bare Ge(100) with asymmetric dimers in a p(2×2) arrangement, reaction ZrCp(NMe2)3 → Zr(C5H5)(NMe2)2* + NMe2* (dissociative adsorption), cell cross-section 1.28 nm² parallel to the surface by r2SCAN+rVV10 (remark: this method missed its lab check on barriers; a higher saddle may lie on the way; the saddle covers only a later part of the step; the saddle covers only part of the step) → reverse barrier 0.24 eV
hydroxylated bixbyite In2O3(111) (3.4 bridging OH nm⁻²), reaction O-InMe2* + O3 → O-InMe(OOOMe)* (oxidant's insertion; following O-H* + InMe3 → O-InMe2* + CH4; the grafted In is bonded to one O and one OH of the surface), cell cross-section 1.78 nm² parallel to the surface by HSE06-D3(BJ)//r2SCAN+rVV10 (remark: not checked against measurements; the surface has already gained unpaired spins) → adsorption energy before reaction (negative if bound) -0.68 eV
amorphous InGaZnO4 with 6.9 OH/nm², band of the O-H stretch of OH bonded to Ga and In (one mode per cell) at the reacting site after the step O-H* + O-SiH2(NEt2)* → (O)2SiH2* + HNEt2 (earlier: SiH2(NEt2)2 binds at O-H and loses NEt2 as HNEt2), cell covering 1.2 square nanometres by rev-vdW-DF2 (remark: such values missed their lab check in r2SCAN+rVV10; one small patch, and a learned potential made the glass; the product may have lower forms) → harmonic wavenumber 3635 cm-1
dissociation of adsorbed SiH3Cl into SiH3* and Cl* on Si-terminated MoSi2(112) (tetragonal phase) bearing 9.7 CO per nm², 1.24 nm² of surface per periodic cell by rev-vdW-DF2 (remark: this method missed its lab check on clean surfaces' barriers; the surface itself rearranges; the layer rearranges into a lower form than its reference; an adsorbed state may be short-lived; the layer has a lower arrangement that the search missed; counts from the reactant's rearranged layer; the top may be too high, as its layer is in a higher form than the reactant's; may include a further rebuilding of the surface; only an estimate, as no saddle converged) → activation barrier from the adsorbed reactant 1.91 eV